Calculated properties

formula; space group; case; functional; remark; result
SrHgPBr; Pmm2, orthorhombic; -; PET-OMAD-S+D3(BJ) (machine-learned potential); -; lowest zone-center optical phonon frequency (negative if imaginary) 58.57 cm-1
Nb3Co3GeSi2; P-6, hexagonal; -; rVV10; -; "near-Fermi-level density of states (DOS, window half-width ≈ 0.2 eV) 0.821 states/eV per atom; spin polarization near the Fermi level -4.89 %; maximum local spin moment 0.412 μ_B"
GaC; P63/mmc, hexagonal; -; WC; -; near-Fermi-level density of states (DOS, window half-width ≈ 0.2 eV) 0.393 states/eV per atom
ordered Sn0.5Ge0.25Si0.25; P-4m2, tetragonal; +1% biaxial strain parallel to (001), zero out-of-plane strain; GGA-PBEsol; -; "strain energy Es 1.950 meV/atom; mean in-plane stress σ∥ (positive = tensile) 1.227 GPa"
GeSb2STe3; -; sheet, +1.6% uniaxial strain along a shortest lattice vector; GGA-PBEsol; doubtful; conduction band minimum below the vacuum level 4.4 eV
Sr2Mn2VF12; P-1, triclinic; -; PBE+U; -; "a 6.111 Å; lattice constant b 6.599 Å; c-axis lattice parameter 6.771 Å"
KNa2AgO2; I4mm; -; GGA-PBEsol; -; heat of formation -1.0 eV per atom
Zr2SnMoS8; P2/m, monoclinic; -; SCAN; -; near-Fermi-level density of states (DOS, window half-width ≈ 0.4 eV) 0.247 states/eV per atom